DFT results

Formula & Case & Method & Remark & log10 θeq of the intact molecule at 250 °C, neglecting reactions \\
\hline
clean Ru(0001) & (ethylcyclopentadienyl)(pyrrolyl)ruthenium adsorbed on a full inhibitor layer of (dimethylamino)trimethylsilane (bound by SiMe3(NMe2) → SiC5H14N* + ½ H2; 1.9 per nm²), less one molecule per cell,, 1.57 nm² periodic slab, gas held at 10 Pa & transition-state theory on rev-vdW-DF2//r2SCAN+rVV10 & not checked against measurements; with estimated vibrations & 0.0 \\